DFT results

Hf6Ti6Al3In (Fmm2, No. 42) by MS-PBEl (remark: doubtful: it includes the strain energy of another functional's geometry) → energy of mixing from Hf3Ti3Al2 and Hf3Ti3In2 in the Pmm2 structure 4.237 meV/atom